Simulation summary

Q: What does HISS give for V_O near the interface of m-HfO2 (001) over amorphous SiO2 (0.5 Å into the monoclinic HfO2 from interface 2, at a site bonded to 2 Hf + 1 Si) (remark: one site in one model; the same calculation in HSE06 missed its lab check)?
A: The 0/-1 transition energy with respect to the valence-band top of monoclinic HfO2 is 5.88 eV and the -1/-2 transition energy with respect to the valence-band top of monoclinic HfO2 is 6.49 eV.